(101)-oriented α-cristobalite SiO₂ capped with 4.9 Cl atoms per nm² of surface, reaction Cl* + aniline → NHPh* + HCl, 1.63 nm² periodic slab model; r2SCAN+rVV10; dTS(H–Cl) of the bond formed in the reaction 1.96 Å; dTS(N–Si) of the bond formed in the reaction 1.85 Å; Cl–Si separation at the saddle point for the bond that breaks 2.72 Å; H–N separation at the saddle point for the bond that breaks 1.05 Å; lower bound on the magnitude of the imaginary vibrational frequency at the transition state 129 1/cm; zero-point energy correction to the transition-state energy relative to the separated reactants 0.05 eV
Cl-covered Si(001)-2×1, reaction H(g) + Cl* → HCl(g) (abstraction by a radical) at a surface Si atom, 2.36 nm² simulation cell; r2SCAN+rVV10; d(H–Cl) at the TS (bond formed) 1.69 Å; R(Si-Cl) in the transition-state geometry, bond broken 2.20 Å; lower bound on the imaginary vibrational wavenumber of the transition state 691 1/cm